| crystal | system | theory | remark | decadic logarithm of the saturation pressure p<sub>sat</sub> in Pa at 25 °C | decadic logarithm of the saturation pressure p<sub>sat</sub> in Pa at 175 °C | decadic logarithm of the saturation pressure p<sub>sat</sub> in Pa at 225 °C | decadic logarithm of the saturation pressure p<sub>sat</sub> in Pa at 275 °C | temperature at which the vapour pressure of the solid reaches 1 Torr [K] |
|---|---|---|---|---|---|---|---|---|
| solid Os(C9H5F3N3)2(CO)2 (C9H5F3N3 has SMILES FC(F)(F)c1cc(-c2ccccn2)[n-]n1) | molecular crystal, space group P2/c, 4 formula units per primitive cell, an ordered model of a disordered crystal | r2SCAN+rVV10//rev-vdW-DF2 | the same calculation in rev-vdW-DF2 missed its lab check on differences between like compounds; melting and decomposition are ignored; a very soft mode may overstate the entropy and pressure | -11.4 | -1.5 | 0.4 | 2.0 | 554 |